Computed values

formula; symmetry; method; result
Mn5Pd14; C2/m; PBE; "largest atomic moment 3.95 μB; magnetisation 0.00 T; size of the spin polarisation at Fermi level 0.0 %; lead of parallel spins over the best other order -8.6 meV per magnetic atom"
tetragonal USi2B2; I4/mmm; r²SCAN; "largest atomic moment 2.21 μB; magnetisation 0.50 T; size of the spin polarisation at Fermi level 45 %; lead of parallel spins over the best other order 63 meV per magnetic atom"
hexagonal Ti2Fe5; P6/mmm; r²SCAN; "largest atomic moment 2.81 μB; magnetisation 1.12 T; size of the spin polarisation at Fermi level 19 %"
tetragonal Cs2CoFe2O6; I-42d; r²SCAN+U; "largest atomic moment 3.58 μB; magnetisation 0.00 T; lead of parallel spins over the best other order -526 meV per magnetic atom"
monoclinic CrMoCl6; Cm; r²SCAN; "largest atomic moment 2.72 μB; magnetisation 0.18 T; lead of parallel spins over the best other order -52 meV per magnetic atom"
MnSb2Te4; R-3m; PBE; "largest atomic moment 4.20 μB; magnetisation 0.00 T; lead of parallel spins over the best other order -12 meV per magnetic atom"
orthorhombic Fr3Ni2Cl7; Cmmm; r²SCAN+U; "largest atomic moment 1.67 μB; magnetisation 0.00 T; lead of parallel spins over the best other order -3 meV per magnetic atom"
cubic MnCo; Pm-3m; r²SCAN; "largest atomic moment 3.02 μB; magnetisation 2.05 T; size of the spin polarisation at Fermi level 85 %"